First-principles data

Q: What does DFT-LDA give for B<sub>6</sub>IrRe<sub>2</sub> (space group Cmcm)?
A: The TDDFT reflectance at 58.4 nm is 41.3 %, the TDDFT reflectance at 30.4 nm is 1.13 %, the 1/α at 58.4 nm (TDDFT) is 5.5 nm and the 1/α at 30.4 nm (TDDFT) is 29.3 nm.

Task: estimate the r²SCAN+U result for GdNi2O5 (space group Pbam) (remark: the magnetic order is undecided).
Answer: largest local moment 6.86 Bohr magnetons, magnetisation μ<sub>0M</sub> 0.00 T and energy gain of the FM state over the most stable alternative spin configuration -2.5 meV per magnetic atom